α-cristobalite SiO2(101) with 4.9 single silanols per nm², C atom (in C4H13N2Si; bonded to 3 H and N; one of 4 alike) of the adsorbed product of the step O-H* + SiH(NMe2)3 → O-SiH(NMe2)2* + HNMe2, coverage 0.61 per nm² by HSE06 ΔSCF on r2SCAN+rVV10 geometries (remark: not checked against measurements; the product may have lower forms) -> C 1s binding energy shift with respect to C bound to 3 H and one N in gaseous tris(dimethylamino)silane 0.12 eV
hydroxyl-terminated α-Al2O3(0001) at a bridging OH coverage of 15.3 nm⁻², C atom (in C6H17HfN2O; bonded to 2 H, N and C; one of 2 alike) of the adsorbed product of the step O-Hf(NEtMe)3* + H2O → O-Hf(NEtMe)2(OH)* + HNEtMe (earlier: Hf(NEtMe)4 binds at O-H and loses NEtMe as HNEtMe), coverage 0.73 per nm² by r2SCAN ΔSCF on r2SCAN+rVV10 geometries (remark: not checked against measurements; the product may have lower forms) -> C 1s BE shift from C with 2 H, N and C as bonded neighbors in TEMAH vapor -1.33 eV, initial-state part of the C 1s shift (relative to C bonded to 2 H, N and C in gaseous Hf(NEtMe)4) -0.66 eV, final-state (screening) part of the C 1s shift (relative to C bonded to 2 H, N and C in gaseous Hf(NEtMe)4) -0.67 eV
pristine Ru(0001), C atom (bonded to 2 H, O and C) of intact adsorbed SiMe3(OEt), coverage 0.99 per nm² by RPBE ΔSCF on r2SCAN+rVV10 geometries (remark: not checked against measurements; at best metastable, as a reacted form is lower) -> core-level C 1s binding-energy shift (relative to C bonded to 2 H, O and C in gaseous SiMe3(OEt), after adding the adsorbate-free surface's work function) -0.84 eV
amorphous HfO2 with 6.7 OH per nm², C atom (bonded to H and 2 C; one of 5 alike) of intact adsorbed aniline, coverage 0.84 per nm² by HSE06 ΔSCF on r2SCAN+rVV10 geometries (remark: not checked against measurements; one small patch, and a learned potential made the glass) -> core-level C 1s binding-energy shift (relative to C bonded to H and 2 C in gaseous aniline, 1.39 and 1.40 Å from its heavy neighbours) -0.37 eV
pristine Mo(110), C atom (bonded to O and Ru, and to 3 Mo of the surface; one of 3 alike) of intact adsorbed tricarbonyl(1,3-cyclohexadiene)ruthenium, coverage 0.89 per nm² by RPBE ΔSCF on r2SCAN+rVV10 geometries (remark: not checked against measurements) -> core-level C 1s binding-energy shift (relative to C bonded to O and Ru in gaseous Ru(chd)(CO)3, after adding the adsorbate-free surface's work function) -3.48 eV
bare TiN (100) substrate, C atom (bonded to 3 H and Ga; one of 2 alike) of intact adsorbed GaMe3, coverage 0.86 per nm² by RPBE ΔSCF on r2SCAN+rVV10 geometries (remark: not checked against measurements; the hole is probably overscreened in this small cell) -> E_B(C 1s) + Φ(adsorbate-free surface) − E_B(C 1s, C bonded to 3 H and Ga in gas-phase GaMe3) -2.33 eV
Si, complex formed by Sn on a lattice site and C on a lattice site, charge 0, atom: C with 3 Si at 1.98 Å and 1 Sn at 2.28 Å, part of the defect by r2SCAN ΔSCF (remark: such values missed their lab check; one k-point can split like atoms by about 0.3 eV) -> C 1s XPS chemical shift vs. C on the Si site (q = 0) -0.29 eV, initial-state C 1s binding-energy shift with respect to the C_Si defect with charge 0 -0.21 eV, final-state screening term in ΔE_B(C 1s) relative to C_Si(q = 0) -0.08 eV